With r2SCAN+rVV10, we obtain for a CuInP2S6-type monolayer of CuBiP2Se6 in its polar form (the polar form is taken with its dipole pointing up, in an applied vertical field D/ε0, positive upward, atoms held fixed, steps are vacuum above minus below, without the applied field's own drop) (remark: not checked against measurements) an electrostatic potential step at 2 V/nm of 1410.9 mV.